Computed values

HSE06 gives triclinic Li12OsMo5O24 (No. 1) an E_f of -2.1 eV/atom.
HSE06 gives monoclinic RbSr3Cu11CoO16 (No. 12) a computed bandgap of 2.3 eV.
r2SCAN+rVV10 gives monoclinic SnGe2F8 (No. 14) a bulk modulus of 32 GPa.
HSE06+D3 gives CuBTe2 (I-42d) a V/N of 21 Å3/atom.
PBEsol predicts that a neutral O vacancy (V_O) in rhombohedral AgTaO3 (No. 167) has a change in net magnetic moment per vacancy of 0.00 Bohr magnetons.
r²SCAN predicts that cubic MoCoGe(100) surface (No. 216) has a surface energy σ of 2.0 J m⁻².
r²SCAN gives BaSc2TeSe3 (Cmcm) a total magnetic moment per atom of 0.0 μ_B/atom.
PBEsol gives cubic ScAlW3O12 (No. 198) a G-modulus of 25 GPa and an E of 63 GPa.
r²SCAN gives orthorhombic HgZn2O3(010) surface (No. 43) a surface energy σ of 0.7 J m⁻².
r2SCAN with independent particles and r2SCANh's gap, where absorption reaches 1 per μm gives Sr24MnNbW6N32 (P1) (gap: own, wavelength: 589, thickness: 500) (remark: 0.52 eV above the gap) an absorption onset (α = 1 μm⁻¹) of 2.16 eV.
r²SCAN gives V5O4 (C2/m) an E_f of -2.0 eV/atom.
r2SCAN+rVV10 predicts that Cs12Br13 (P2/m) has a density ρ of 4.26 g/cc, a formation energy ΔEcp relative to the most competing phases of 22 meV/atom and an atomization energy per atom of 3.11 eV/atom.